Simulation summary

AlZr3N4 (Pm-3m) by r2SCAN+rVV10 => cell volume per atom 11.5 A^3/atom
magnesium mercury telluride MgHg3Te4 (I-42m, no. 121) by r2SCAN+rVV10 => cell volume per atom 34.4 A^3/atom